First-principles data

Task: estimate the HSE06 (VASP) result for O2 on Ir(111) precovered with 1/2 ML O (remark: may be unconverged).
Answer: work function before O2 arrives 6.43 eV

Q: What does HSE06 (VASP) give for O2 on O-precovered Os(0001) (θO = 3/8 ML, O adjacent to the pair) (remark: may be unconverged)?
A: The work function before O2 arrives is 5.60 eV.